First-principles data

Mg4 Nd1 Te5 in #187 / r2SCAN+rVV10 / formation energy: -1.12 eV/atom
KSnAs in P63mc / r2SCAN / formation energy: -0.47 eV/atom
F12 Fe2 Mn3 in #177 / r2SCAN+U / formation energy: -2.70 eV/atom
H6 In1 Rb3 in #14 / r2SCAN / formation energy: -0.15 eV/atom
F3 Pd1 Rb1 in #166 / HSE06 / formation energy: -1.97 eV/atom
C2 Fe1 N2 in #162 / r2SCAN / formation energy: 0.22 eV/atom
4H-CdI2 / optB86b-vdW / formation energy: -0.57 eV/atom [experimental value: CdI2 (phase not stated): formation enthalpy = -203 kJ/mol, or -0.701 eV/atom (298 K)]
S1 Ti1 in #187 / r2SCAN / formation energy: -1.65 eV/atom [experimental value: S1 Ti1 (P63/mmc): formation enthalpy = -65 kcal/mol, or -1.41 eV/atom (298 K)]
B2SeS2 in Cm / r2SCAN+rVV10 / formation energy: -0.28 eV/atom
LiMn3O2(BO3) in Pm / r2SCAN+U / formation energy: -2.18 eV/atom
Ba1 Cs1 O6 Pa1 Zr1 in #216 / r2SCAN / formation energy: -3.40 eV/atom
F12 Mg3 Ni2 in #146 / r2SCAN+U / formation energy: -2.88 eV/atom
Cr1 F2 Fe2 O4 in #136 / r2SCAN+rVV10 / formation energy: -2.08 eV/atom
B1 K1 O8 S2 in #5 / HSE06 / formation energy: -1.69 eV/atom
Ag1 Ba1 N3 Np1 in #63 / r2SCAN / formation energy: -0.74 eV/atom
F6 Mn1 Sn2 in #58 / r2SCAN+U / formation energy: -2.58 eV/atom
CsAuSe in Cmcm / r2SCAN+rVV10 / formation energy: -0.86 eV/atom
La2 Ni3 Sn3 Sr1 in #12 / r2SCAN / formation energy: -0.59 eV/atom
S4 Sb1 Tl3 in #2 / r2SCAN / formation energy: -0.40 eV/atom
Cs2 I6 Lu1 Na1 in #225 / r2SCAN+rVV10 / formation energy: -1.65 eV/atom
Co2 Cs5 O7 in #42 / r2SCAN+U / formation energy: -1.31 eV/atom
Cs2 Fe2 Li1 S4 in #5 / r2SCAN / formation energy: -1.15 eV/atom
Ca7 Fe2 O10 in #166 / r2SCAN / formation energy: -2.81 eV/atom
F6 Mn2 V1 in #12 / r2SCAN / formation energy: -2.94 eV/atom